First-principles data

r2SCAN+SOC gives Hf2RhGa (P4/mmm) an energy of formation of -0.61 eV/atom.

PET-OMat-S (machine-learned potential) gives In4Ga2P3As3 (P3m1) a bulk modulus of 56 GPa.

Stillinger-Weber (force field) gives Cd4Hg2S4TeSe (P1) a volume of 26.7 Å³/atom.

vdW-DF3-opt2 predicts that SrMg6In2 (P4/mmm) has an energy of formation of -0.16 eV/atom.

PBEsol predicts that Hg4Zn2S3Se3 (P3m1) (biaxially strained by -2.25% in the (0001) plane) has a lowest optical phonon at the zone centre (negative if imaginary) of 15.82 cm⁻¹.

rVV10 gives rhenium ditelluride (P63/mmc) a lowest optical phonon at the zone centre (negative if imaginary) of 20.68 cm⁻¹.

PBEsol gives TaAu3 (P63/mmc) a phonon-limited resistivity at 300 K of 64.2 μΩ cm.

HSE06 gives Si3Ge2Sn (P3m1) a calculated band gap of 0.48 eV.